Calculated properties

MgZnSn2Se3Te (Cm) / LDA (remark: doubtful: the cell and its end members may not have kept one structure) / formation energy referenced to the Cm phases of Mg2Sn2Se3Te and Zn2Sn2Se3Te: 10.62 meV atom⁻¹